Simulation summary

Task: estimate the PET-OMat-S (machine-learned potential) result for a Ta-for-W substitution in WZn₆ [Fm-3m, No. 225] (1 out of 4).
Answer: substitution energy 0.10 eV

Q: What does DFT-PBEsol give for a Ga-for-In substitution (site 4 of 4) in Au₃BiIn₄Sn [P3m1, No. 156] (1 out of 16)?
A: The substitution energy is 0.17 eV.

Task: estimate the PET-OMat-S+D3(BJ) (machine-learned potential) result for As substituting for Bi in Sr3Bi2Se6 [R-3m] (1 in 6).
Answer: substitution energy 0.97 eV

Q: What does DFT-PBEsol give for an In-for-Mg substitution in CaIrMg₂ [Cmcm, No. 63] (1 out of 16)?
A: The substitution energy is -0.33 eV.

Task: estimate the r2SCAN+D3(BJ)-ATM result for a Cl-for-Se substitution (site 2 of 5) in Se₅Te₂Zn₇ [R3m, No. 160] (1 out of 15).
Answer: substitution energy 1.32 eV

Q: What does r2SCAN+SOC give for an In-for-Pd substitution in Co₃Ge₃PdSi [Cm, No. 8] (1 out of 4) (remark: doubtful: it includes the strain energy of another functional's geometry)?
A: The substitution energy is 1.73 eV.

Q: What does PET-MAD-S 1.6 (machine-learned potential) give for a P-for-As substitution (site 3 of 3) in Al₆As₅Sb [P-4m2, No. 115] (1 out of 20)?
A: The substitution energy is -0.17 eV.

Q: What does hybrid DFT (HSE06) give for an O-for-S substitution (site 1 of 2) in BaS₃Sr₂ [Immm, No. 71] (1 out of 15)?
A: The substitution energy is 0.12 eV.

Task: estimate the DFT-PBEsol result for Ca substituting for Mg (next to 12 Mg) in Mg7Au [Fm-3m] (1 in 56) (remark: doubtful).
Answer: substitution energy 0.39 eV

Q: What does DFT-PBEsol give for a Cd-for-Ir substitution (next to 3 Ir and 7 Si) in Ir₄Si₅ [P2₁/m, No. 11] (1 out of 16)?
A: The substitution energy is 3.45 eV.

Q: What does hybrid DFT (HSE06) give for a Ru-for-Ge substitution in Ge₃Ti₅ [P6₃/mcm, No. 193] (1 out of 12)?
A: The substitution energy is 1.57 eV.

Q: What does DFT-PBEsol give for an As-for-Sb substitution (4-fold site) in GeNi₄Sb₃Y₂ [P-4m2, No. 115] (1 out of 12)?
A: The substitution energy is -0.72 eV.